Simulation summary

[B2GP-PLYP-D3(BJ)//ωB97X-D3(BJ)] gas-phase dissociative ionization e⁻ + SiH3(NMe2) → SiH3⁺ + NMe2 + 2 e⁻ (remark: not checked against measurements): 0 K thermochemical limit for the reaction = 11.81 eV
[r²SCAN on r²SCAN+rVV10 geometries] clean W(110), surface W atom (bonded to 10 W, and to Si and Cl of the adsorbate; 0.1 Å above the adsorbate-free surface's top heavy atom) beside reacted Si(nPr)Cl3 (split into C3H7Si (on W) and 3 × Cl (on W)), coverage 0.88 × 10¹⁴ cm⁻² (remark: other products may be lower): Bader effective charge of tungsten in the ground state = 0.12 e, q_Bader(W) with the core hole (hole charge included) = -0.51 e
[transition-state theory on HSE06-D3(BJ)//r²SCAN+rVV10] clean Si(001)-(2×1) surface, reaction GeH4(g) → GeH3* + H* (dissociative adsorption) at the two atoms of one dimer (bare Ge and bare Ge), slab model with a 2.36 nm² lateral cell (remark: r2SCAN+rVV10 missed its lab check on barriers): log10 of the rate coefficient in s⁻¹ for crossing the barrier out of the adsorbed state at 800 °C = 9.3, log10 of the rate coefficient in s⁻¹ for crossing the barrier out of the adsorbed state at 1000 °C = 9.8
[r²SCAN on r²SCAN+rVV10 geometries] NiSi(010) (clean surface, Pnma indexing, b = shortest axis), surface Si atom (bonded to H, 4 Ni and Si; 0.2 Å above the adsorbate-free surface's top heavy atom) beside reacted PH3 (split into PH2 (on Si) and H (on Si)), coverage 0.89 × 10¹⁴ cm⁻² (remark: the thin slab distorts; the surface is metastable, as it has a lower form; other products may be lower): Bader effective charge of silicon in the ground state = 0.87 e, q_Bader(Si) with the core hole (hole charge included) = -0.04 e
[B2GP-PLYP-D3(BJ)//ωB97X-D3(BJ)] gas-phase ion-pair formation e⁻ + ZnCl(dmp) → ZnCl⁻ + dmp⁺ (rearranged) + e⁻, dmp: 3-dimethylaminopropyl (remark: not checked against measurements): 0 K thermochemical limit for the reaction = 6.39 eV
[transition-state theory on rev-vdW-DF2//r²SCAN+rVV10] TiN (100), bare, dichlorodimethylsilane adsorbed, 1.16 nm² surface unit cell, gas-phase pressure of 10 Pa (remark: not checked against measurements): common logarithm of the fraction of sites occupied by the intact molecule at equilibrium at 250 °C, disregarding reactions = -2.0
[a collision-limit estimate on PBE0-D3(BJ)] gas-phase reaction Zr(NMe2)2(OH)2 → Zr(NMe2)(OH)2 + NMe2 (remark: not checked against measurements): upper bound on log10(k∞/s⁻¹) at 200 °C = -18.7, upper bound on log10(k∞/s⁻¹) at 300 °C = -12.2, upper bound on log10(k∞/s⁻¹) at 400 °C = -7.7
[rev-vdW-DF2] reaction Hf(N(CH3)2)3(NH2)* → Hf(N(CH3)2)2(NH2)* + N(CH3)2* on Hf/N-terminated HfN(100): Hf–N distance in the transition state, breaking bond = 3.39 Å, absolute value of the transition-state imaginary frequency, frozen slab = 152 cm-1, net QTAIM charge on the adsorbate in the transition state = -0.84 e, ΔE_ZPE‡ for the forward reaction = -0.05 eV
[r²SCAN+rVV10] 180° ferroelectric domain wall lying in the (112̄0) plane of wurtzite SiC, armchair polarity-inversion boundary at +4% biaxial strain across the c axis (remark: not checked against measurements; small changes of the gap are unreliable): theoretical bandgap energy (of a single domain, on the supercell's k-mesh) = 2.57 eV, theoretical bandgap energy (with the walls, on the supercell's k-mesh) = 2.50 eV, ΔE_v (relative to single domain) = 0.09 eV, CBM shift with respect to the single domain = 0.02 eV
[rev-vdW-DF2//r²SCAN+rVV10] H-covered Al(100) at a coverage of 18.9 H atoms/nm², starting from the clean surface, periodic surface cell, 1.27 nm² in area (remark: r2SCAN+rVV10 missed its lab check on level shifts): WF = 4.33 eV, Δφ vs. the unmodified surface = -0.11 eV
[r2SCAN] non-crystalline In–Ga–Zn oxide with [In]:[Ga]:[Zn] = 1:1:4, Zn atom (bonded to 4 O; 2.12 Å from the defect) at an O vacancy holding two H (charge 0; as two H on metals; the missing O was bonded to 4 Zn; nearest metals Zn at 1.9 Å, Zn at 2.0 Å, Zn at 2.1 Å, Zn at 2.1 Å and Zn at 3.7 Å) (remark: such values missed their lab check; a learned potential made the glass; includes a lasting rearrangement of the glass): ⁶⁷Zn quadrupolar coupling constant C_Q = 19.2 MHz, EFG asymmetry parameter η = 0.62
[transition-state theory on r²SCAN+rVV10] organosilicate glass (SiCOH) with one methyl group to three Si (modelled as Si30C10O55H30), one H2O molecule, at one cell's bottleneck, centred 1.13 Å from the nearest atom of the undisturbed glass, closest contact H to O 1.84 Å (remark: not checked against measurements; the glass is a bond-switching model; may hold only below about 10^4 Pa; uncertain by an order of magnitude or more; a real film may be far more permeable): decadic logarithm of the gas permeability coefficient in mol·m⁻¹·s⁻¹·Pa⁻¹ for that cell at infinite dilution and 25 °C = -17.9